Relaxed structures from a DFT study of these cases:
- an O vacancy with added F near the interface of nitrided SiO2 on the polar faces of 4H-SiC
- an O vacancy near the interface of nitrided SiO2 on the polar faces of 4H-SiC

They can include metastable forms and reference structures, such as a clean host or a free molecule. Learned potentials proposed many of the starting structures, and made any amorphous part.

A periodic cell (C83FH3N13O62Si122, charge -1), relaxed in r2SCAN:
284
Lattice="11.0972 0 0 -0.4268 11.089 0 -0.4669 -0.38 26.8402" pbc="T T T"
C 7.974 0.686 0.544
C 2.013 2.05 0.713
C 3.265 7.277 0.7
C 0.182 7.938 0.682
C 10.114 2.928 0.799
C 6.323 6.503 0.752
N 4.993 1.37 0.925
C 1.201 5.05 0.867
N 8.36 8.778 0.89
N 5.391 9.559 0.87
N 2.436 10.243 0.947
N 10.53 10.962 0.903
N 7.081 3.599 0.975
N 4.179 4.277 0.978
N 9.235 5.814 1.01
Si 9.714 1.126 1.308
Si 6.671 1.892 1.345
Si 5.011 7.843 1.272
Si 1.975 8.543 1.329
Si 10.031 9.281 1.297
Si 7.09 10 1.254
Si 1.563 0.318 1.36
Si 3.743 2.58 1.359
Si 0.749 3.323 1.422
Si 8.764 4.126 1.429
Si 5.829 4.769 1.437
Si 2.929 5.506 1.43
Si 8.033 7.066 1.397
Si 4.126 10.751 1.36
Si -0.173 6.241 1.463
C 9.671 1.127 3.216
C 6.699 1.85 3.241
C 4.981 7.767 3.196
C 1.978 8.492 3.23
C 10.112 9.234 3.213
C 7.117 10.022 3.187
C 1.566 0.373 3.252
C 3.701 2.585 3.259
C 0.734 3.328 3.292
C 8.819 4.082 3.299
C 5.844 4.821 3.305
C 2.87 5.557 3.298
C -0.132 6.282 3.317
C 7.966 7.051 3.277
C 4.13 10.728 3.25
Si 8.825 10.482 3.847
Si 6.265 0.135 3.877
Si 3.276 0.864 3.891
Si 0.288 1.6 3.885
Si 8.396 2.348 3.889
Si 5.415 3.083 3.898
Si 2.442 3.823 3.913
Si 10.536 4.556 3.921
Si 7.545 5.323 3.921
Si 4.572 6.058 3.905
Si 1.578 6.781 3.908
Si 9.677 7.533 3.904
Si 6.687 8.292 3.858
Si 3.698 9 3.861
Si 0.709 9.734 3.874
C 6.267 0.136 5.78
C 3.281 0.871 5.787
C 0.291 1.606 5.778
C 8.403 2.349 5.784
C 5.424 3.091 5.788
C 2.439 3.832 5.797
C 10.54 4.567 5.801
C 7.549 5.323 5.803
C 4.571 6.061 5.793
C 1.578 6.789 5.799
C 9.679 7.535 5.792
C 6.686 8.28 5.769
C 3.702 9.002 5.772
C 0.718 9.734 5.774
C 8.827 10.478 5.755
Si 1.573 0.369 6.398
Si 9.681 1.109 6.394
Si 6.699 1.858 6.415
Si 3.719 2.599 6.411
Si 0.727 3.334 6.408
Si 8.825 4.083 6.407
Si 5.844 4.823 6.421
Si 2.867 5.562 6.416
Si -0.137 6.303 6.411
Si 7.97 7.049 6.418
Si 4.986 7.783 6.417
Si 1.999 8.512 6.422
Si 10.108 9.257 6.411
Si 7.12 9.997 6.405
Si 4.133 10.728 6.411
C 1.578 0.368 8.279
C 9.684 1.107 8.273
C 6.701 1.865 8.305
C 3.727 2.607 8.29
C 0.731 3.341 8.288
C 8.822 4.093 8.28
C 5.843 4.825 8.31
C 2.872 5.566 8.295
C -0.139 6.312 8.288
C 7.976 7.048 8.312
C 4.987 7.78 8.31
C 2 8.515 8.32
C 10.113 9.263 8.306
C 7.122 9.997 8.3
C 4.135 10.73 8.308
Si -0.122 -0.103 8.937
Si 7.981 0.632 8.936
Si 4.992 1.371 8.939
Si 2.029 2.084 8.889
Si 10.089 2.841 8.868
Si 7.126 3.597 8.938
Si 1.158 5.1 8.895
Si 9.264 5.81 8.938
Si 6.268 6.55 8.949
Si 8.406 8.776 8.945
Si 5.416 9.499 8.948
Si 4.14 4.332 8.952
Si 3.283 7.283 8.959
Si 0.286 8.026 8.956
Si 2.425 10.24 8.955
C 2.041 2.078 10.748
C 10.085 2.843 10.716
C -0.112 -0.092 10.841
C 7.986 0.64 10.832
C 4.99 1.376 10.831
C 7.136 3.605 10.831
C 1.162 5.117 10.755
C 9.271 5.811 10.84
C 6.275 6.553 10.844
C 8.411 8.786 10.839
C 5.412 9.493 10.847
C 4.145 4.339 10.861
C 3.277 7.28 10.864
C 0.276 8.026 10.863
C 2.422 10.24 10.864
Si 0.73 3.344 11.159
Si 9.708 1.151 11.441
Si 6.697 1.88 11.446
Si 8.866 4.072 11.442
Si 1.588 0.405 11.505
Si 3.701 2.61 11.467
Si 5.867 4.831 11.491
Si 2.84 5.552 11.501
Si -0.121 6.287 11.507
Si 7.99 7.056 11.454
Si 4.985 7.76 11.499
Si 1.981 8.507 11.493
Si 10.114 9.287 11.489
Si 7.117 10.007 11.466
Si 4.14 10.738 11.465
C 0.735 3.343 12.883
C 9.726 1.181 13.336
C 6.685 1.893 13.311
C 8.907 4.06 13.349
C 8.002 7.07 13.32
C 4.142 10.731 13.35
C 3.686 2.623 13.371
C 5.913 4.843 13.405
C 2.821 5.521 13.436
C 4.968 7.736 13.416
C 1.965 8.507 13.37
C 10.107 9.322 13.397
C 7.109 10.02 13.352
C 1.592 0.433 13.486
C -0.122 6.269 13.464
Si 0.359 1.853 13.905
Si 8.408 2.373 13.923
Si 2.212 3.752 13.9
Si -0.372 4.398 13.915
Si 7.683 5.34 13.95
Si 3.683 9.003 13.922
Si 6.259 0.174 13.966
Si 3.334 0.899 14.01
Si 5.422 3.136 13.993
Si 9.68 7.594 13.997
Si 6.698 8.273 13.987
Si 8.803 10.568 13.96
Si 4.551 5.975 14.061
Si 1.576 6.765 14.119
Si 0.712 9.766 14.076
C 0.732 3.308 15.205
O 8.05 5.44 15.544
H 6.705 8.266 15.467
O 3.49 8.999 15.536
O 3.637 0.971 15.633
O 8.391 2.222 15.558
O 8.553 10.769 15.59
N 6.31 0.431 15.713
N 5.363 3.103 15.743
O 4.538 5.688 15.691
N 9.526 7.783 15.709
N 0.726 9.49 15.816
N 1.662 6.875 15.885
Si 7.935 0.794 16.216
Si 5.048 1.476 16.311
H 0.716 3.289 16.293
Si 2.138 8.525 16.309
Si 9.041 6.314 16.496
Si 5.013 4.5 16.721
Si -0.608 8.805 16.727
O 10.444 5.492 16.756
Si 0.665 6.333 17.255
O 6.172 5.129 17.637
O 7.98 0.964 17.788
O 3.922 3.953 17.82
O 8.228 6.734 17.782
O 0.124 7.781 17.757
O 2.646 8.668 17.81
O 9.722 9.709 17.835
O 4.88 1.534 17.923
O 1.416 5.717 18.544
Si 6.894 6.256 18.552
O 5.989 7.607 18.644
O 0.434 0.586 18.73
Si 4.012 2.642 18.778
O 2.512 2.107 19.032
O 6.306 10.259 19.232
Si 10.104 10.481 19.202
Si 7.746 0.425 19.291
Si 2.673 9.03 19.369
O 2.258 10.576 19.53
Si 1.772 0.815 19.61
Si 5.724 8.809 19.68
O 9.183 -0.038 19.831
O 10.002 6.054 19.922
O 4.159 8.964 19.935
O 7.297 5.635 19.959
Si 1.773 6.293 20.035
F 3.308 5.85 20.15
O 1.782 7.916 20.125
O 7.346 1.673 20.216
O 4.671 2.837 20.227
O -0.28 9.794 20.521
Si 8.803 5.444 20.668
O 8.878 3.794 20.916
O 6.357 8.38 21.096
O 1.336 0.932 21.182
Si 7.893 2.653 21.412
O 1.144 5.705 21.398
Si 5.1 2.589 21.762
Si 0.232 10.667 21.811
O 6.525 3.29 22.036
O 5.334 1.018 22.129
O 8.506 6.036 22.189
O 7.628 10.359 22.167
Si 6.634 9.134 22.477
O 8.642 1.759 22.555
O 3.926 3.093 22.745
O 10.544 -0.05 22.791
O 1.325 9.934 22.765
Si 8.994 0.257 23.017
Si 1.244 5.778 22.988
O 5.304 9.749 23.169
Si 7.697 6.531 23.444
Si 5.28 0.17 23.5
O 1.768 4.358 23.548
O 2.327 6.89 23.459
O 7.307 8.097 23.47
O 6.33 5.673 23.66
O -0.131 6.129 23.745
O 3.753 0.167 23.967
Si 3.133 3.656 24.019
Si 2.033 10.335 24.168
O 8.66 -0.049 24.599
O 6.173 0.794 24.728
O 4.137 4.677 24.777
Si 5.254 5.843 24.828
O 8.575 6.455 24.798
O 4.552 7.31 24.752
Si 2.95 7.494 24.805
O 2.498 9.018 24.959
O 1.488 0.112 25.123
O 2.617 2.525 25.064
Si 10.077 6.029 25.083
O -0.079 2.126 25.21
O 8.255 2.331 25.352
Si 7.611 0.818 25.491
O 9.977 4.445 25.476
Si 1.404 1.634 25.67
Si 9.715 2.889 25.813
O 2.477 6.671 26.136
O -0.346 7.133 26.119
O 6.095 5.815 26.21
H 0.778 4.681 26.617

A periodic cell (C83FH3N13O62Si122, net moment 1 μB), relaxed in r2SCAN:
284
Lattice="11.0972 0 0 -0.4268 11.089 0 -0.4669 -0.38 26.8402" pbc="T T T"
C 7.991 0.71 0.54
C 3.252 7.251 0.65
C 2.024 2.05 0.724
C 6.32 6.521 0.733
C 0.204 7.939 0.7
C 10.13 2.945 0.789
N 5.007 1.381 0.929
C 1.208 5.05 0.873
N 8.382 8.793 0.898
N 5.405 9.579 0.867
N 2.455 10.26 0.947
N 10.544 10.974 0.911
N 7.091 3.613 0.967
N 4.183 4.279 0.983
N 9.241 5.829 1.014
Si 7.108 10.023 1.246
Si 9.726 1.148 1.302
Si 6.683 1.907 1.343
Si 5.019 7.876 1.267
Si 1.995 8.582 1.337
Si 10.043 9.309 1.319
Si 1.576 0.334 1.367
Si 3.751 2.583 1.36
Si 0.76 3.323 1.423
Si 8.776 4.134 1.422
Si 5.832 4.775 1.427
Si 2.932 5.493 1.438
Si 8.046 7.084 1.402
Si 4.143 10.772 1.362
Si -0.164 6.236 1.476
C 9.685 1.137 3.212
C 6.711 1.861 3.239
C 4.983 7.775 3.183
C 1.997 8.495 3.223
C 10.126 9.24 3.223
C 7.128 10.033 3.182
C 1.579 0.377 3.257
C 3.712 2.591 3.261
C 0.744 3.332 3.295
C 8.83 4.089 3.295
C 5.854 4.832 3.296
C 2.879 5.56 3.301
C -0.123 6.286 3.324
C 7.973 7.059 3.277
C 4.143 10.738 3.251
Si 8.833 10.496 3.848
Si 6.277 0.148 3.878
Si 3.288 0.873 3.896
Si 0.299 1.607 3.888
Si 8.406 2.357 3.888
Si 5.425 3.092 3.896
Si 2.451 3.825 3.917
Si 10.545 4.557 3.924
Si 7.554 5.328 3.918
Si 4.58 6.063 3.901
Si 1.589 6.783 3.909
Si 9.687 7.537 3.909
Si 6.696 8.303 3.855
Si 3.713 9.015 3.868
Si 0.722 9.745 3.88
C 6.277 0.141 5.779
C 3.292 0.875 5.789
C 0.301 1.607 5.779
C 8.413 2.353 5.781
C 5.434 3.096 5.786
C 2.448 3.835 5.799
C 10.549 4.569 5.802
C 7.558 5.326 5.799
C 4.581 6.066 5.789
C 1.588 6.793 5.798
C 9.687 7.538 5.793
C 6.693 8.285 5.764
C 3.712 9.007 5.772
C 0.73 9.736 5.775
C 8.836 10.482 5.753
Si 1.584 0.373 6.4
Si 9.691 1.113 6.394
Si 6.708 1.863 6.415
Si 3.73 2.603 6.412
Si 0.737 3.336 6.41
Si 8.834 4.086 6.407
Si 5.853 4.826 6.419
Si 2.878 5.564 6.415
Si -0.127 6.304 6.411
Si 7.977 7.05 6.416
Si 4.995 7.785 6.417
Si 2.01 8.513 6.424
Si 10.117 9.259 6.411
Si 7.128 10.001 6.404
Si 4.144 10.732 6.413
C 1.587 0.369 8.279
C 9.692 1.108 8.272
C 6.709 1.867 8.304
C 3.736 2.607 8.29
C 0.739 3.34 8.289
C 8.83 4.093 8.278
C 5.851 4.825 8.307
C 2.881 5.566 8.293
C -0.13 6.312 8.286
C 7.982 7.049 8.308
C 4.995 7.781 8.307
C 2.009 8.515 8.32
C 10.122 9.264 8.303
C 7.129 9.998 8.297
C 4.143 10.731 8.309
Si -0.114 -0.101 8.936
Si 7.989 0.633 8.935
Si 5.001 1.371 8.941
Si 2.038 2.084 8.891
Si 10.097 2.843 8.869
Si 7.134 3.597 8.937
Si 1.168 5.099 8.893
Si 9.271 5.809 8.933
Si 6.275 6.55 8.945
Si 8.415 8.776 8.94
Si 5.423 9.498 8.948
Si 4.148 4.331 8.95
Si 3.292 7.282 8.959
Si 0.295 8.025 8.953
Si 2.434 10.24 8.956
C 10.091 2.842 10.717
C -0.104 -0.09 10.838
C 7.992 0.639 10.83
C 4.997 1.373 10.834
C 2.05 2.075 10.751
C 7.143 3.604 10.83
C 1.171 5.113 10.753
C 9.276 5.807 10.833
C 6.279 6.55 10.839
C 8.419 8.785 10.831
C 5.418 9.489 10.846
C 4.152 4.334 10.857
C 3.285 7.276 10.863
C 0.284 8.024 10.858
C 2.428 10.236 10.864
Si 0.736 3.342 11.159
Si 9.713 1.151 11.442
Si 6.704 1.88 11.447
Si 8.87 4.071 11.444
Si 7.994 7.054 11.441
Si 1.594 0.401 11.508
Si 3.71 2.607 11.47
Si 5.87 4.828 11.486
Si 2.851 5.546 11.499
Si -0.116 6.283 11.494
Si 4.991 7.757 11.5
Si 1.989 8.503 11.49
Si 10.122 9.288 11.48
Si 7.124 10.006 11.46
Si 4.145 10.734 11.466
C 0.742 3.336 12.882
C 9.732 1.178 13.338
C 6.691 1.892 13.313
C 8.004 7.066 13.301
C 7.116 10.016 13.344
C 3.696 2.619 13.377
C 8.909 4.057 13.361
C 5.912 4.839 13.398
C 2.835 5.51 13.436
C -0.12 6.26 13.443
C 4.975 7.729 13.419
C 1.974 8.495 13.368
C 10.118 9.322 13.384
C 4.143 10.721 13.352
C 1.599 0.425 13.493
Si 0.365 1.847 13.907
Si 8.412 2.366 13.934
Si 2.22 3.744 13.901
Si -0.367 4.392 13.913
Si 7.67 5.34 13.933
Si 3.689 8.992 13.931
Si 6.261 0.168 13.954
Si 3.341 0.896 14.015
Si 5.431 3.136 14.004
Si 9.682 7.593 13.961
Si 6.706 8.271 13.979
Si 8.809 10.561 13.952
Si 4.563 5.97 14.075
Si 1.575 6.745 14.088
Si 0.724 9.752 14.075
C 0.741 3.306 15.204
O 7.96 5.467 15.543
H 6.717 8.265 15.459
O 3.492 8.962 15.549
O 3.646 0.979 15.636
O 8.395 2.199 15.571
O 8.558 10.749 15.584
N 6.306 0.417 15.693
O 4.584 5.687 15.715
N 9.505 7.796 15.665
N 5.389 3.112 15.761
N 0.742 9.444 15.816
N 1.646 6.814 15.854
Si 7.926 0.763 16.204
Si 5.065 1.473 16.308
H 0.726 3.281 16.293
Si 2.142 8.454 16.299
Si 8.997 6.339 16.437
O 10.371 5.462 16.68
Si -0.618 8.792 16.701
Si 5.049 4.505 16.762
Si 0.626 6.27 17.176
O 6.177 5.159 17.736
O 0.037 7.697 17.708
O 7.906 0.882 17.779
O 8.238 6.8 17.753
O 2.616 8.438 17.815
O 9.759 9.704 17.823
O 4.915 1.523 17.92
O 3.951 3.943 17.854
O 1.204 5.662 18.569
Si 6.918 6.345 18.562
O 5.952 7.639 18.714
O 0.274 0.666 18.809
Si 3.995 2.591 18.767
O 2.504 1.999 18.916
Si 10.007 10.488 19.215
Si 7.599 0.365 19.276
O 6.027 10.303 19.292
O 2.074 10.436 19.345
Si 2.462 8.864 19.357
Si 1.72 0.754 19.545
Si 5.527 8.814 19.748
O 8.995 -0.235 19.779
O 7.522 5.852 19.961
Si 0.778 6.332 20.039
O 1.402 7.86 20.047
O 3.938 8.78 19.999
O 7.334 1.681 20.16
O 4.588 2.762 20.248
O 10.232 6.145 20.174
O -0.382 9.838 20.555
O 8.856 3.829 20.774
Si 8.88 5.461 20.787
O 1.431 0.884 21.146
O 6.219 8.446 21.153
Si 7.874 2.679 21.333
O 1.467 5.653 21.307
Si 5.084 2.577 21.774
Si 0.218 10.703 21.814
O 6.508 3.337 21.93
O 7.64 10.394 22.149
O 5.356 1.024 22.196
O 8.589 6.043 22.262
O 8.613 1.82 22.496
F -0.206 4.436 22.47
Si 6.647 9.183 22.506
O 10.546 0.083 22.773
O 3.956 3.103 22.782
O 1.268 9.925 22.768
Si 1.046 5.462 22.908
Si 8.983 0.327 22.988
O 5.383 9.784 23.305
O 2.296 6.624 23.411
O 7.397 8.132 23.43
Si 7.739 6.569 23.502
Si 5.276 0.186 23.577
O 1.794 4.255 23.733
O 6.37 5.715 23.669
O -0.04 6.348 23.837
O 3.744 0.064 24.002
Si 3.188 3.614 24.101
Si 1.993 10.262 24.179
O 8.631 0.014 24.563
O 4.474 7.258 24.72
Si 2.849 7.357 24.681
O 6.143 0.879 24.79
Si 5.261 5.845 24.822
O 4.246 4.596 24.854
O 8.6 6.498 24.861
O 2.374 8.88 24.901
O 1.483 0.073 25.15
O 2.74 2.425 25.13
Si 10.123 6.078 25.083
O -0.023 2.153 25.221
O 8.293 2.381 25.341
Si 7.615 0.881 25.489
O 10.027 4.491 25.479
Si 1.447 1.61 25.675
Si 9.765 2.927 25.796
O 2.474 6.601 26.144
O 6.126 5.911 26.2
O -0.333 7.206 26.167
H 0.792 4.679 26.623

A periodic cell (C83FH3N13O62Si122, net moment 1 μB), relaxed in r2SCAN:
284
Lattice="11.0972 0 0 -0.4268 11.089 0 -0.4669 -0.38 26.8402" pbc="T T T"
C 7.988 0.709 0.541
C 0.242 7.911 0.615
C 2.025 2.059 0.734
C 6.323 6.53 0.739
C 3.287 7.277 0.68
C 10.131 2.942 0.796
N 5.006 1.381 0.93
C 1.218 5.046 0.858
N 8.386 8.789 0.889
N 5.41 9.575 0.875
N 10.548 10.973 0.899
N 7.091 3.612 0.966
N 4.187 4.281 0.982
N 9.236 5.824 1.014
N 2.454 10.261 0.956
Si 7.113 10.021 1.247
Si 9.728 1.145 1.3
Si 6.682 1.906 1.345
Si 5.037 7.882 1.311
Si 2.004 8.585 1.344
Si 10.058 9.297 1.276
Si 1.578 0.337 1.365
Si 3.753 2.587 1.363
Si 0.763 3.325 1.427
Si 8.775 4.133 1.424
Si 5.835 4.777 1.422
Si 2.94 5.497 1.429
Si -0.162 6.23 1.439
Si 8.05 7.081 1.404
Si 4.144 10.772 1.365
C 9.688 1.133 3.21
C 6.712 1.86 3.24
C 4.991 7.778 3.208
C 1.999 8.496 3.225
C 10.137 9.231 3.197
C 7.133 10.03 3.182
C 1.579 0.379 3.256
C 3.715 2.592 3.263
C 0.746 3.335 3.296
C 8.83 4.087 3.296
C 5.856 4.834 3.294
C 2.882 5.564 3.295
C -0.118 6.288 3.299
C 7.977 7.059 3.279
C 4.145 10.737 3.253
Si 8.841 10.49 3.838
Si 6.28 0.146 3.879
Si 3.289 0.874 3.896
Si 0.3 1.607 3.887
Si 8.408 2.354 3.888
Si 5.427 3.093 3.897
Si 2.453 3.827 3.915
Si 10.546 4.561 3.917
Si 7.556 5.327 3.919
Si 4.582 6.061 3.906
Si 1.589 6.783 3.903
Si 9.694 7.534 3.898
Si 6.705 8.303 3.865
Si 3.714 9.017 3.875
Si 0.723 9.745 3.875
C 8.839 10.477 5.747
C 6.277 0.138 5.78
C 3.291 0.873 5.79
C 0.3 1.607 5.778
C 8.413 2.35 5.782
C 5.433 3.094 5.787
C 2.447 3.834 5.798
C 10.548 4.57 5.798
C 7.556 5.324 5.8
C 4.58 6.063 5.792
C 1.586 6.791 5.794
C 9.688 7.536 5.786
C 6.694 8.283 5.771
C 3.71 9.005 5.776
C 0.727 9.734 5.772
Si 1.582 0.371 6.4
Si 9.69 1.109 6.393
Si 6.707 1.861 6.417
Si 3.728 2.601 6.413
Si 0.735 3.336 6.408
Si 8.833 4.084 6.405
Si 5.852 4.823 6.422
Si 2.875 5.562 6.415
Si -0.128 6.302 6.409
Si 7.979 7.047 6.417
Si 4.994 7.783 6.419
Si 2.007 8.511 6.424
Si 10.117 9.255 6.41
Si 7.129 9.998 6.406
Si 4.142 10.731 6.416
C 1.583 0.364 8.28
C 9.688 1.103 8.273
C 6.705 1.862 8.306
C 3.732 2.603 8.291
C 0.734 3.336 8.288
C 8.826 4.088 8.278
C 5.846 4.821 8.309
C 2.876 5.563 8.293
C -0.135 6.309 8.285
C 7.979 7.045 8.309
C 4.991 7.778 8.309
C 2.004 8.511 8.32
C 10.118 9.26 8.303
C 7.126 9.995 8.3
C 4.139 10.727 8.311
Si -0.118 -0.106 8.938
Si 7.984 0.629 8.937
Si 4.996 1.366 8.944
Si 2.033 2.08 8.891
Si 10.091 2.838 8.87
Si 7.129 3.593 8.939
Si 1.162 5.095 8.893
Si 9.266 5.804 8.935
Si 6.271 6.546 8.947
Si 8.411 8.772 8.942
Si 5.419 9.495 8.95
Si 4.143 4.327 8.951
Si 3.286 7.279 8.96
Si 0.29 8.021 8.954
Si 2.429 10.235 8.958
C 10.082 2.836 10.719
C -0.112 -0.097 10.842
C 7.985 0.633 10.834
C 4.989 1.366 10.838
C 2.041 2.068 10.752
C 7.135 3.597 10.833
C 1.16 5.107 10.752
C 9.267 5.801 10.835
C 6.271 6.545 10.841
C 8.412 8.78 10.834
C 5.411 9.484 10.849
C 4.143 4.328 10.857
C 3.276 7.271 10.864
C 0.276 8.018 10.86
C 2.421 10.23 10.868
Si 0.727 3.336 11.161
Si 9.705 1.144 11.446
Si 8.861 4.064 11.448
Si 7.986 7.048 11.444
Si 1.586 0.395 11.512
Si 6.696 1.873 11.451
Si 3.701 2.601 11.471
Si 5.86 4.822 11.486
Si 2.84 5.54 11.495
Si -0.126 6.277 11.496
Si 4.982 7.751 11.501
Si 1.981 8.496 11.495
Si 10.115 9.281 11.485
Si 7.116 10 11.464
Si 4.137 10.726 11.473
C 0.729 3.328 12.884
C 9.721 1.171 13.343
C 6.68 1.884 13.319
C 7.993 7.059 13.305
C 7.107 10.009 13.349
C 3.684 2.611 13.378
C 8.895 4.05 13.368
C 5.897 4.831 13.397
C 2.818 5.503 13.427
C -0.135 6.253 13.446
C 4.963 7.721 13.421
C 1.963 8.485 13.375
C 10.11 9.313 13.391
C 4.133 10.711 13.361
C 1.589 0.416 13.501
Si 0.354 1.839 13.911
Si 8.401 2.357 13.943
Si 2.208 3.737 13.899
Si -0.379 4.385 13.916
Si 7.653 5.333 13.934
Si 3.677 8.981 13.942
Si 6.252 0.16 13.961
Si 3.331 0.888 14.021
Si 5.418 3.128 14.004
Si 9.67 7.587 13.971
Si 6.693 8.263 13.981
Si 8.801 10.552 13.958
Si 4.542 5.96 14.064
Si 1.56 6.732 14.089
Si 0.716 9.741 14.086
C 0.733 3.302 15.206
O 7.926 5.466 15.546
H 6.702 8.257 15.461
O 3.638 0.968 15.643
O 8.386 2.184 15.581
O 3.477 8.935 15.563
O 8.553 10.735 15.591
N 6.299 0.408 15.702
O 4.526 5.668 15.699
N 9.486 7.794 15.678
N 5.371 3.103 15.761
N 0.736 9.425 15.829
N 1.621 6.787 15.858
Si 7.921 0.746 16.216
Si 5.056 1.465 16.313
H 0.721 3.277 16.296
Si 2.129 8.421 16.314
Si 8.958 6.338 16.444
Si 4.991 4.492 16.749
O 10.329 5.454 16.678
Si -0.628 8.783 16.716
Si 0.592 6.243 17.174
O 6.098 5.183 17.714
O 0.029 7.68 17.716
O 7.914 0.843 17.793
O 3.899 3.913 17.84
O 8.184 6.793 17.754
O 2.604 8.372 17.833
O 4.914 1.518 17.927
O 9.772 9.694 17.854
Si 6.845 6.354 18.542
O 1.134 5.62 18.579
O 5.928 7.679 18.717
Si 3.984 2.577 18.776
O 0.252 0.655 18.887
O 2.514 1.943 18.96
Si 7.609 0.369 19.304
O 2.02 10.366 19.339
Si 10.002 10.455 19.264
Si 2.443 8.802 19.375
O 6.001 10.339 19.351
Si 1.718 0.704 19.585
Si 5.507 8.834 19.778
O 8.552 10.803 19.814
O 7.404 5.788 19.934
O 10.082 6.216 20.007
Si 0.639 6.312 20.019
O 3.918 8.778 20.025
O 7.418 1.733 20.143
O 1.412 7.772 20.093
O 4.597 2.794 20.243
O -0.383 9.792 20.603
Si 8.795 5.528 20.733
O 8.908 3.901 20.883
O 1.467 0.816 21.195
O 6.209 8.449 21.175
Si 7.904 2.715 21.353
O 1.015 5.537 21.359
Si 5.111 2.605 21.763
O 6.529 3.382 21.913
Si 0.228 10.651 21.867
O 5.473 1.054 22.133
O 8.584 6.201 22.178
O 7.604 10.404 22.185
F 3.219 5.602 22.274
O 8.636 1.83 22.507
Si 6.598 9.197 22.537
O 10.536 0.061 22.786
O 3.985 3.012 22.826
Si 1.619 5.738 22.877
O 1.266 9.897 22.863
Si 8.976 0.326 23.002
O 5.313 9.816 23.293
Si 5.283 0.253 23.524
Si 7.793 6.626 23.497
O 7.318 8.159 23.501
O 0.03 5.981 23.636
O 2.067 7.185 23.565
O 6.495 5.679 23.712
O 3.718 0.264 23.842
O 1.843 4.372 23.782
Si 3.229 3.644 24.097
Si 2.07 10.375 24.192
O 8.632 0.02 24.579
O 4.543 7.246 24.589
O 6.14 0.891 24.776
Si 5.32 5.838 24.793
O 8.78 6.579 24.76
Si 2.981 7.599 24.769
O 4.322 4.582 24.86
Si 10.268 6.012 24.948
O 2.711 9.157 25.037
O 1.523 0.128 25.166
O -0.03 2.162 25.222
O 2.721 2.497 25.151
O 8.283 2.382 25.351
Si 7.604 0.884 25.494
O 9.993 4.486 25.498
Si 1.45 1.659 25.69
Si 9.755 2.925 25.808
O 2.587 6.734 26.145
O -0.192 7.157 26.076
O 6.136 5.983 26.201
H 0.805 4.659 26.608
